A neutral nitrogen-site vacancy (next to 3 Mo and 1 W) in trigonal tungsten molybdenum nitride (WMoN2) in P3m1, no. 156 (36-site supercell, all Δμ = 0 relative to the elemental phases) was studied in DFT (r2SCAN), where its E_f equals 1.4 eV.
Within PBE+D3, a neutral gallium-site vacancy in tetragonal digallium pentatelluride in I4/m, no. 87 (28-atom cell, Te-rich growth conditions) (remark: doubtful: it includes the strain energy of another functional's geometry) is found to have an E_f of 2.2 eV.
Within DFT-PBEsol, a neutral oxygen-site vacancy (site 2 of 2) in monoclinic MnLi2O3 (36-site supercell, all Δμ = 0 relative to the elemental phases) is found to have an E_f of 3.6 eV.
Within r2SCAN+D4, a neutral phosphorus-site vacancy (site 3 of 5) in monoclinic Ga4In3P5As2 in Cm, no. 8 (28-site supercell, all Δμ = 0 relative to the elemental phases) is found to have an E_f of 3.0 eV.
Within DFT-PBEsol, a neutral native copper interstitial in tetragonal copper thallium telluride (Cu2TlTe2) in I4/mmm, no. 139 (25-site supercell, all Δμ = 0 relative to the elemental phases) is found to have an E_f of 0.3 eV.
Within DFT (LDA), a neutral native titanium interstitial in omega-phase titanium (36-site supercell, all Δμ = 0 relative to the elemental phases) (remark: doubtful: it includes the strain energy of another functional's geometry) is found to have an E_f of 3.4 eV.
A neutral carbon-site vacancy (next to 1 Hf and 5 Ti) in monoclinic Ti4Hf2C3N3 in Cm, no. 8 (36-site supercell, all Δμ = 0 relative to the elemental phases) was studied in DFT (r2SCAN), where its E_f equals 1.3 eV.
A neutral scandium-on-aluminum antisite (site 2 of 2) in trigonal scandium gallium aluminum nitride (ScGa3Al2N6) in P3m1, no. 156 (36-site supercell, all Δμ = 0 relative to the elemental phases) was studied in DFT (LDA), where its E_f equals -0.4 eV.
A neutral nitrogen-site vacancy in trigonal hafnium molybdenum nitride (HfMoN2) in P3m1, no. 156 (36-site supercell, all Δμ = 0 relative to the elemental phases) was studied in DFT (r2SCAN), where its E_f equals 0.9 eV.
Within rev-vdW-DF2, neutral lithium at an interstitial site in tetragonal plumbous oxide (32-atom cell, Pb-rich growth conditions) (remark: doubtful) is found to have an E_f of 0.2 eV.
Neutral lithium at an interstitial site in rhombohedral titanium tin selenide (TiSn2Se6) in R-3, no. 148 (36-site supercell, all Δμ = 0 relative to the elemental phases) was studied in r2SCAN+rVV10 (remark: doubtful: it includes the strain energy of another functional's geometry), where its E_f equals -2.3 eV.
Within AM05, a neutral selenium-site vacancy (next to 1 Al and 3 Ni) in tetragonal lithium aluminum nickel selenide (LiAlNi4Se8) in I-4m2, no. 119 (28-site supercell, all Δμ = 0 relative to the elemental phases) (remark: doubtful: it includes the strain energy of another functional's geometry) is found to have an E_f of 1.7 eV.
A neutral germanium-site vacancy (next to 4 Si) in trigonal Sn2GeSi in P3m1, no. 156 (32-site supercell, all Δμ = 0 relative to the elemental phases) was studied in DFT-PBEsol, where its E_f equals 1.5 eV.
Within SevenNet-l3i5 (machine-learned potential), a neutral N vacancy (site 2 of 2) in Ti2CN in P-3m1 (48-atom cell, from the pure elements) is found to have an E_f of 3.2 eV.
Neutral hydrogen at an interstitial site in gamma-dimagnesium silicate (28-site supercell, all Δμ = 0 relative to the elemental phases) was studied in DFT-PBEsol, where its E_f equals 4.0 eV.
A neutral aluminum-on-indium antisite in tetragonal indium aluminum nitride (InAlN2) in I-42d, no. 122 (32-site supercell, all Δμ = 0 relative to the elemental phases) was studied in DFT-PBEsol, where its E_f equals -2.5 eV.
Within DFT (LDA), a neutral native nitrogen interstitial in hexagonal vanadium niobium nitride (V2NbN3) in P-6m2, no. 187 (24-site supercell, all Δμ = 0 relative to the elemental phases) (remark: doubtful: it includes the strain energy of another functional's geometry) is found to have an E_f of 3.2 eV.
A neutral Ge interstitial in Sn3CGe2 in P3m1 (24-atom cell, from the pure elements) was studied in PET-OMat-S (machine-learned potential), where its E_f equals 1.1 eV.
A neutral tin-on-platinum antisite in orthorhombic tin platinum sulfide (SnPtS4) in Imma, no. 74 (24-site supercell, all Δμ = 0 relative to the elemental phases) was studied in DFT-PBEsol, where its E_f equals -0.1 eV.
Within SevenNet-0 (machine-learned potential), a neutral tellurium-on-germanium antisite in α-germanium(II) telluride ((0001) biaxial strain ε = +1.6%, 32-atom cell, Ge-rich limit) is found to have an E_f of 0.8 eV.
Within DFT-PBEsol, a neutral zinc-on-cadmium antisite (site 1 of 3) in rhombohedral ZnCd3S2Se2 in R3m, no. 160 (32-site supercell, all Δμ = 0 relative to the elemental phases) is found to have an E_f of -0.2 eV.
A neutral barium-site vacancy (site 2 of 2) in tetragonal barium hafnium niobium oxide (Ba3HfNb2O9) in P4/mmm, no. 123 (30-site supercell, all Δμ = 0 relative to the elemental phases) was studied in DFT-PBEsol, where its E_f equals 3.3 eV.
Within PET-MAD-S 1.6 (machine-learned potential), a neutral Ta vacancy in Ta2Si in I4/mcm (24-atom cell, Ta-rich) is found to have an E_f of 3.0 eV.
A neutral aluminum-site vacancy (next to 8 Al, 2 Nb and 2 W) in tetragonal intermetallic NbWAl6 in P4/mmm, no. 123 (32-site supercell, all Δμ = 0 relative to the elemental phases) was studied in DFT (LDA) (remark: doubtful: it includes the strain energy of another functional's geometry), where its E_f equals 1.5 eV.
A neutral Cr vacancy in Sr2CrVO6 in Fm-3m (40-atom cell, from the pure elements) was studied in DFT-PBE (remark: doubtful), where its E_f equals 4.9 eV.
Within DFT-PBE, a neutral silicon-site vacancy (site 6 of 7) in triclinic SnGe4Si7 in P1, no. 1 (24-site supercell, all Δμ = 0 relative to the elemental phases) is found to have an E_f of 1.5 eV.
Within SevenNet-l3i5 (machine-learned potential), a neutral Sc interstitial in ScAu3 in P63/mmc (24-atom cell, Sc-rich) is found to have an E_f of 0.9 eV.
A neutral nickel-on-selenium antisite in cubic nickel diselenide in Pa-3, no. 205 (24-atom cell, Ni-rich growth conditions) was studied in DFT-PBE (remark: doubtful: it includes the strain energy of another functional's geometry), where its E_f equals 0.9 eV.
Within PBE+D3, a neutral native arsenic interstitial in CuPt-ordered In2PAs (28-site supercell, all Δμ = 0 relative to the elemental phases) (remark: doubtful: it includes the strain energy of another functional's geometry) is found to have an E_f of 3.0 eV.
A neutral O vacancy (2-fold site) in BaPbZr2O6 in Pmm2 (30-atom cell, from the pure elements) was studied in SevenNet-0 (machine-learned potential), where its E_f equals 5.1 eV.
Within PBE+D3(BJ), a neutral oxygen-site vacancy (next to 3 W) in hexagonal tungsten molybdenum oxide (WMoO4) in P-6m2, no. 187 (24-site supercell, all Δμ = 0 relative to the elemental phases) is found to have an E_f of 4.7 eV.
Within DFT-PBEsol, a neutral Au vacancy (next to 9 Au and 3 Sb) in Au5Sb in R32 (24-atom cell, Sb-rich) is found to have an E_f of 0.2 eV.